| compound | space group | theory | remark | mixing energy relative to Y2Ag2Te and Y2Au2Te in the P-6m2 structure [meV atom⁻¹] |
|---|---|---|---|---|
| Y2AgAuTe | Amm2 | AM05 | doubtful: it includes the strain energy of another functional's geometry | -3.993 |